Calculated properties

With PBE+D3(BJ), we obtain for a sheet of TaSnS3Se (Pm) (2 layers) a calculated band gap of 0.0 eV.

With vdW-DF-cx, we obtain for a neutral Se-on-Mo antisite (next to 6 S) in Sn2Mo2S7Se (Pm) (24-atom cell, from the pure elements) (remark: doubtful: it includes the strain energy of another functional's geometry) a formation energy of 3.9 eV.